compound & system & theory & remark & result \\
\hline
ZnO & V_O-V_Zn associate, charge +1, spin 1/2, about C1 symmetry, nucleus: Zn with 4 O at 1.93 to 2.00 Å, 2.0 Å from the atom with the most spin, the higher in isotropic coupling's size of 2 such & DD-PBE0 on HSE06 geometries & - & eQV_zz/h (⁶⁷Zn) 15.0 MHz; atomic spin population (Voronoi partitioning) 0.010 electrons \\
monoclinic ZrO2, space group P21/c, doped with manganese (9.38% of cation sites) and containing 4.69% compensating oxygen vacancies & zero pressure, one Zr29Mn3O61 SQS & r2SCAN+rVV10 & not checked against measurements & isotropic aggregate bulk modulus, (KV + KR)/2 188 GPa; Hill average of the shear modulus, μH 81 GPa \\
monoclinic As2Se3 & F_i & r2SCAN+rVV10 with HSE06 band edges & a lower state may be missing & zero-phonon line (ZPL) for electron capture at q = 0 1.42 eV; lattice relaxation energy for electron capture by the 0 charge state 0.32 eV; ⟨ħω⟩ (e⁻ capture, initial q = 0) 26 meV; lower-bound estimate of the Huang–Rhys parameter S for electron trapping in charge state 0 12.5; classical CC-diagram barrier to nonradiative electron trapping by a defect of charge 0 0.92 eV; luminescence band width at 300 K for capture of an electron by the defect with charge 0 0.32 eV \\
Cu4(C3H9O3P)4(O2CCF3)4 crystal (C3H9O3P: SMILES COP(OC)OC) & molecular crystal, SG P-1, 2 f.u./primitive cell, disordered structure treated as ordered & PBE0-D4//rev-vdW-DF2 & the same calculation in rev-vdW-DF2 missed its lab check on differences between like compounds; melting and decomposition are ignored; this method overstates metal-organics' vapor pressures, on average over tenfold; a very soft mode may overstate the entropy and pressure & log10 of the vapor pressure in Pa at 25 °C -5.3; log10 of the vapor pressure in Pa at 125 °C 0.6; log10 of the vapor pressure in Pa at 175 °C 2.6; log10 of the vapor pressure in Pa at 225 °C 4.1; T_subl at p_sat = 1 Torr 436 K \\
gas-phase dissociation LaMe2 → LaMe + CH3 & - & PBE0-D3(BJ)//ωB97X-D3(BJ) & not checked against measurements & BDE at 0 K 2.55 eV \\
gas-phase reaction RhCl(cod) → RhCl + cod & cod: 1,5-cyclooctadiene & ωB97M(2)//PBE0-D3(BJ) & not checked against measurements; spin-orbit coupling is treated only roughly & bond dissociation enthalpy at 298 K 366.5 kJ/mol \\
ICl⁻ formation by electron attachment to gas-phase ICl2 with loss of a neutral chlorine atom & - & CCSD(T)//ωB97X-D3(BJ) & not checked against measurements & thermochemical threshold Eth(0 K) -1.60 eV \\
Si3N4 in non-crystalline form & one Ar atom, most stable site in a single supercell, center 2.66 Å from the nearest unperturbed host atom, shortest guest–host distance d(Ar–N) = 2.79 Å, static & r2SCAN+rVV10 & a learned potential made the glass & largest harmonic wavenumber of the guest species with the host immobilized 230 cm^-1; 2nd highest harmonic frequency of the guest (host atoms fixed) 180 cm^-1; 3rd highest guest harmonic frequency in the frozen-host approximation 160 cm^-1 \\